DFT results

## Al2TeS, sheet
LAK results
remark: doubtful
conduction band minimum below the vacuum level: 3.39 eV

## Sb2Se3, 2D sheet
hybrid DFT (HSE06) results
conduction band minimum below the vacuum level: 4.69 eV

## CdI2-type MgBr2 in P-3m1, 2D sheet, 4 layers thick
PBE+D3 results
conduction band minimum below the vacuum level: 2.48 eV

## 9R-ZnS in R3m, (11-20) surface, 7.7 Å film
DFT (PBE) results
conduction band minimum below the vacuum level: 3.61 eV
lab value: ZnS (zincblende, F-43m): electron affinity 3.9 eV

## MoO3-II in P21/m, sheet, 1 layer
DFT-LDA results
conduction band minimum below the vacuum level: 7.15 eV
lab value: MoO3 (Pnma): electron affinity 6.4 eV

## BN in P-6m2, 2D sheet, 2 layers thick
hybrid DFT (HSE06) results
remark: doubtful
conduction band minimum below the vacuum level: 0.91 eV
lab value: BN (cubic, F-43m): electron affinity -0.3 eV

## ZnInAlS4 (11-20) in R3m, 7.9 Å thick layer
hybrid DFT (HSE06) results
conduction band minimum below the vacuum level: 4.00 eV

## CdI2-type MgI2, 2D sheet, 4 layers thick
DFT-LDA results
conduction band minimum below the vacuum level: 3.02 eV

## ilmenite CdTiO3 (10-11), 13.0 Å thick layer
DFT (r2SCAN) results
conduction band minimum below the vacuum level: 3.24 eV

## zinc-blende SiGe (110), hydrogen-terminated film, 4.0 Å thick
HSE06@PBE results
conduction band minimum below the vacuum level: 2.55 eV

## alpha-cristobalite-like CO2 in P41212, (100) surface, 10.2 Å film
DFT (r2SCAN) results
conduction band minimum below the vacuum level: 3.91 eV

## InAlAs2 (11-20) in P3m1, 4.1 Å thick layer
DFT-LDA results
conduction band minimum below the vacuum level: 3.76 eV